Simulation summary

low-density amorphous InGaZnO₄ (5.53 g/cm³), O atom (bonded to 1 In, 2 Ga and 1 Zn at 1.87 to 2.59 Å), quenched sample no. 8, free of defects; HSE06 on r²SCAN geometries (remark: such values missed their lab check; a learned potential made the glass); NQCC C_Q for ¹⁷O 4.20 MHz